compound, case, functional, average length of the stretching bonds [Å]
α-cristobalite SiO2(101) with a single-silanol density of 4.9 nm⁻², "band of the O-H stretch of OH bonded to Si (one mode per cell) at the reacting site before the step Si-O-H* + HfCl4 → Si-O-HfCl3* + HCl (earlier: SiCl4 binds at O-H and loses Cl as HCl, then H2O replaces the grafted group's Cl with OH, releasing HCl (three times)), 1.6 nm² cell", DFT (PBEsol), 0.969
hydroxylated monoclinic HfO2(-111) slab carrying 2.3 bridging and 2.3 terminal OH groups per square nanometer, "band of the O-H stretch of hydrogen-bonded OH bonded to two Hf (3 modes per cell) at the reacting site before the step O-H* + TaCl5 → O-TaCl4* + HCl, 1.3 nm² cell", DFT (PBEsol), 1.030